Computed values

Formula  Space group  System  Functional  Remark  Result
Zr6FeAs2  P31m  Ge substituting for As, 1 in 6  PBEsol+DMFT  -  largest long-lived d-shell local moment in the paramagnetic state 0.341 Bohr magnetons; largest equal-time local magnetic moment of any d shell 1.790 Bohr magnetons
auricupride (AuCu3)  -  Mn_Au defect, 1 in 8  PBEsol  -  density of states within about 0.4 eV of the Fermi energy 0.327 states/eV per atom; spin polarisation in the vicinity of the Fermi level -11.70 %; M_tot per cell 3.495 Bohr magnetons; highest spin magnetic moment among all atomic sites 3.563 Bohr magnetons
(11-20)-oriented Hg1 S2 Te3 Zn4 surface  R3m  6.2 Å film  PBEsol  -  electron affinity (EA) 3.83 eV
Ca2In2Bi3  C2/m  (110) surface, 8.7 Å film  HSE06  -  work function 3.88 eV
C2 N2 S4 Sc5 Y3  Cm  -  LDA  -  density of states within about 0.4 eV of the Fermi energy 0.254 states/eV per atom
W2S3Se  Cm  -  r2SCAN+rVV10  doubtful  conduction-band effective mass 0.53 mₑ
CrGe2F6  P-1  sheet, 2 layers  LDA+U  -  ionization potential 5.23 eV
N2 S2 Sr5  C2/m  -  PET-OMAD-S (machine-learned potential)  -  enthalpy of formation -1.28 eV per atom